{"formula": "Al4CoFe3", "sg": "No. 123", "case": "Pb(Al) defect (next to 4 Co and 4 Fe), 1 of 16 replaced", "xc": "DFT-r2SCAN", "remark": "doubtful", "DOS near EF (about ±0.4 eV) [states/eV per atom]": 0.741, "spin polarization ratio near the Fermi energy [%]": -67.13, "largest local spin magnetic moment μ_spin [μ_B]": 0.990}
{"formula": "Nb4S2Se2Ta", "sg": "No. 12", "case": "(001) surface plane, d_slab = 6.9 Å", "xc": "DFT-r2SCAN", "theoretical band gap [eV]": 0.00}
{"formula": "BTO (BaTiO3)", "sg": "No. 20", "case": "Gd(Ba) defect (site 1 of 2), 1 of 6 replaced", "xc": "DFT-r2SCAN", "net spin magnetisation per cell [μ_B]": 6.042, "largest local spin magnetic moment μ_spin [μ_B]": 6.924}
{"formula": "N7NbTa6", "sg": "No. 6", "case": "Hf(Ta) defect (site 2 of 3), 1 of 12 replaced", "xc": "DFT-HSE06", "DOS near EF (about ±0.4 eV) [states/eV per atom]": 0.192}
{"formula": "CaCu2O4", "sg": "No. 88", "case": "Zn(Cu) defect, 1 of 8 replaced", "xc": "DFT-PBEsol", "net spin magnetisation per cell [μ_B]": 0.998, "largest local spin magnetic moment μ_spin [μ_B]": 0.153}
{"formula": "LaTi2AlO6", "sg": "Pmc21", "xc": "BEEF-vdW", "DOS near EF (about ±0.4 eV) [states/eV per atom]": 0.480}
{"formula": "ordered Ba0.5Sr0.5Co2O3", "sg": "No. 12", "xc": "DFT-PBEsol", "remark": "doubtful: it relaxed to a cell whose proportions differ from the given one's by over 8%", "volume per atom [Å³ per atom]": 13.5}
{"formula": "AlAsGa2Te3", "sg": "No. 8", "case": "(010) surface plane, d_slab = 6.1 Å", "xc": "DFT-r2SCAN", "surface formation energy [J/m²]": 0.45}
{"formula": "BNbW", "sg": "No. 63", "case": "(001) surface plane, d_slab = 7.9 Å", "xc": "DFT-PBEsol", "DOS near EF (about ±0.2 eV) [states/eV per atom]": 0.671}
{"formula": "indium(III) telluride (In2Te3)", "case": "ultrathin sheet", "xc": "DFT-r2SCAN", "remark": "doubtful", "E_vac − E_VBM [eV]": 5.14}
{"formula": "Sc3In2AlN6", "sg": "Pmm2", "case": "neutral Al-on-In antisite (site 2 of 2), 48-atom cell, from the pure elements", "xc": "vdW-DF-C09", "remark": "doubtful: it includes the strain energy of another functional's geometry", "formation enthalpy [eV]": -2.40}
{"formula": "Ag2LaMg", "sg": "No. 194", "case": "(10-10) surface plane, d_slab = 8.3 Å", "xc": "TM", "DOS near EF (about ±0.2 eV) [states/eV per atom]": 0.840}
{"formula": "Mg5Y", "sg": "R32", "case": "(10-10) surface, 8.0 Å film", "xc": "DFT-r2SCAN", "remark": "doubtful: it includes the strain energy of another functional's geometry", "surface formation energy [J/m²]": 0.85}
{"formula": "F3Ge3O4P", "sg": "No. 1", "xc": "DFT-r2SCAN", "theoretical widest band gap in the vicinity of the Fermi level [eV]": 4.579, "theoretical occupied-unoccupied gap [eV]": 4.579}
{"formula": "Si6C5Ge", "sg": "P-4m2", "case": "neutral C vacancy (site 3 of 3), 48-atom cell", "xc": "rSCAN", "remark": "doubtful: the cell's symmetry or starting geometry may have kept it from a lower structure", "DOS near EF (about ±0.4 eV) [states/eV per atom]": 0.150}
{"formula": "NTa2Zr", "sg": "No. 129", "case": "(100) surface plane, d_slab = 8.2 Å", "xc": "DFT-PBEsol", "surface formation energy [J/m²]": 2.75}
{"formula": "ordered Mg2In2.5Ga0.5", "sg": "No. 2", "case": "(100) surface plane, d_slab = 10.2 Å", "xc": "DFT-r2SCAN", "surface formation energy [J/m²]": 0.59}
{"formula": "CaCuMg", "sg": "No. 57", "case": "(100) surface plane, d_slab = 5.7 Å", "xc": "HSEsol", "work function Φ [eV]": 2.96}
{"formula": "Sc6SiSe5", "case": "(010) film, about 12 Å thick ({110} on the underlying cubic axes), with Y for the outermost Sc", "xc": "DFT-r2SCAN", "work function Φ [eV]": 2.59}
{"formula": "AlCTa2 MAX phase", "sg": "No. 194", "case": "Hg(Al) defect, 1 of 8 replaced", "xc": "DFT-r2SCAN", "lattice parameter along the a axis [Å]": 3.083, "c [Å]": 14.02, "mean dopant–neighbour distance over the 12 closest atoms [Å]": 2.994, "volume change per atom [%]": 1.068}
{"formula": "Hf4TaSSe9", "sg": "P1", "case": "neutral Se vacancy (site 8 of 9), 30-atom cell", "xc": "HISS", "DOS near EF (about ±0.4 eV) [states/eV per atom]": 0.045}
{"formula": "MgSn2Y", "sg": "No. 139", "case": "neutral V(Mg) defect, 36-atom supercell", "xc": "DFT-r2SCAN", "DOS near EF (about ±0.4 eV) [states/eV per atom]": 0.454}
{"formula": "ordered PbS0.6Se0.4", "sg": "No. 12", "case": "N(S) defect (site 1 of 2), 1 of 9 replaced", "xc": "DFT-HSE06", "theoretical widest band gap in the vicinity of the Fermi level [eV]": 0.737, "theoretical occupied-unoccupied gap [eV]": 0.000}
{"formula": "AuCoS2", "sg": "No. 13", "case": "Pb(Au) defect, 1 of 8 replaced", "xc": "DFT-r2SCAN", "lattice parameter along the a axis [Å]": 6.900, "b-axis length [Å]": 3.374, "c [Å]": 5.885, "mean dopant–neighbour distance over the 2 closest atoms [Å]": 2.713, "volume change per atom [%]": 2.005}